* the aqueous cleavage of the Ga-O bond of Ga(OH)F(H2O)-OGa(OH)2(H2O) (a cluster model of Ga2O3) by H3PO4, 3 further explicit waters, etchant at 1 mol/L, a path on which the metal first binds the new group: ωB97M-V/C-PCM//B3LYP-D4 (remark: this method missed its lab check; the change with temperature is unreliable; the metal has fewer neighbors than in many solids, so may react far more easily than its film; the metal may hold too few waters; ωB97M-V's barriers on metals are below measured ones; forms with a further bridge, which can be much lower, were left out) log10 of the Eyring rate constant per bond (s⁻¹) at 80 °C and 1 M etchant 4.5, log10 of the Eyring rate constant per bond (s⁻¹) at 160 °C and 1 M etchant 6.0